Calculated properties

InGaZnO4 in a low-density amorphous state at 5.53 g/cm³, O atom (bonded to 3 In and 1 Zn; 3.54 Å from the defect) at interstitial H (charge -1; as a hydroxyl; nearest metals Zn at 2.4 Å, Zn at 2.5 Å, Zn at 2.6 Å, In at 3.3 Å and Ga at 3.4 Å)
functional: HSE06 on r2SCAN geometries
remark: such values missed their lab check; a learned potential made the glass; it may ionize in a larger cell; metals trap two of the electrons, and in HSE06 such forms are almost never as stable as charge +1; includes a lasting rearrangement of the glass
C_Q(¹⁷O): 2.93 MHz